DFT results

SiMe3(OEt) adsorbed on Co(0001), with a full layer of H in fcc hollows, non-dissociative adsorption, θ = 1.19 nm⁻² by r2SCAN+rVV10 -> shortest adsorbate-surface H(ads)···Co(surf) contact (non-bonded) 2.87 Å